formula, symmetry, functional, result
LiTcCl6, C2/m, BEEF-vdW, E_form -0.96 eV per atom
Nb2Sn, Cmmm, PBEsol, B_0 165 GPa